| Crystal | Symmetry | System | Theory | Calculated band gap [eV] |
|---|---|---|---|---|
| Mo$_{8}$ClF$_{47}$ | I4mm | - | HSE06+D3 | 4.2 |
| ZrTaN3 | Pnma | start: HSE06 | GW (G0W0@HSE06) | 0.6 |
| La$_{2}$Ga$_{4}$O$_{9}$ | Pbam | - | HSE06 | 4.5 |
| Ag$_{16}$InGa$_{7}$Al$_{8}$S$_{32}$ | I$\bar{4}$ | - | r2SCANh | 2.7 |